WMoGe2Si2 in Amm2, neutral Ge-on-Si antisite (next to 3 Ge, 3 Mo, 2 Si and 2 W), 36-atom cell, from the pure elements | HSE06 (remark: doubtful: it includes the strain energy of another functional's geometry) | formation energy E_f: 0.54 eV
Cs1 F4 Mg1 Tl1 in I4mm, V_F (q = 0) center (2-fold site), supercell size: 35 atoms, reference: pure elements | MS2 (remark: doubtful: it includes the strain energy of another functional's geometry) | formation energy E_f: 5.32 eV
Pd9 Ta1 Zn2 in P4/mmm, Pd_Ta (q = 0) center, supercell size: 48 atoms, reference: pure elements | HSE06 (remark: doubtful: it includes the strain energy of another functional's geometry) | formation energy E_f: 2.96 eV
Cs4 Se9 Sn3 Sr1 in R3, V_Cs (q = 0) center (8-fold site), supercell size: 34 atoms, reference: pure elements | HSE06 (remark: doubtful: it includes the strain energy of another functional's geometry) | formation energy E_f: 3.74 eV
Ca2Pt4Zn3Ga in P-4m2, neutral Pt vacancy (site 1 of 3), 30-atom cell, from the pure elements | N12 (remark: doubtful: it includes the strain energy of another functional's geometry) | formation energy E_f: 1.59 eV
Ag1 Cu2 Ni3 Sn2 in P-4m2, Cu_Sn (q = 0) center, supercell size: 32 atoms, reference: pure elements | r2SCAN+rVV10 | formation energy E_f: 0.58 eV
Cd1 S3 Se1 Zn3 in Cm, S_Se (q = 0) center, supercell size: 32 atoms, reference: pure elements | HSE06 | formation energy E_f: -0.10 eV
Ca1 Mg8 Y3 in P3m1, V_Y (q = 0) center (next to 12 Mg and 4 Y), supercell size: 36 atoms, reference: pure elements | r2SCAN | formation energy E_f: 2.11 eV
As2 Sc6 Se1 Te3 in C2/m, V_Sc (q = 0) center (next to 2 As, 1 Se and 3 Te), supercell size: 36 atoms, reference: pure elements | r2SCAN+SOC (remark: doubtful: it includes the strain energy of another functional's geometry) | formation energy E_f: 1.52 eV
Ca3 Mg1 Pd8 in Cm, C_i (q = 0) center, supercell size: 36 atoms, reference: pure elements | r2SCAN (remark: doubtful) | formation energy E_f: 1.92 eV
AgGaTe2 (silver gallium ditelluride) in R3m, Te_Ga (q = 0) center, supercell size: 28 atoms, reference: pure elements | PBEsol | formation energy E_f: 1.00 eV
C1 N4 Nb2 Ta3 in P3m1, V_N (q = 0) center (site 4 of 4), supercell size: 40 atoms, reference: pure elements | PBEsol | formation energy E_f: 4.34 eV
C2 Se2 Ti3 Zr1 in P3m1, Se_i (q = 0) center, supercell size: 32 atoms, reference: pure elements | MACE-MPA-0 (machine-learned potential) | formation energy E_f: 4.95 eV
Ge5 Si1 in P2_1, V_Ge (q = 0) center (site 2 of 5), 24-atom supercell, Si-rich conditions | MACE-MPA-0 (machine-learned potential) | formation energy E_f: 2.47 eV
Al2 Nb1 Ti1 in P4/mmm, Ti_Al (q = 0) center, supercell size: 32 atoms, reference: pure elements | SevenNet-0 (machine-learned potential) | formation energy E_f: 0.83 eV
Ga4 Ir1 Ru2 Sr1 in R-3m, V_Ga (q = 0) center (4-fold site), supercell size: 32 atoms, reference: pure elements | HSE06 (remark: doubtful: it includes the strain energy of another functional's geometry) | formation energy E_f: 2.42 eV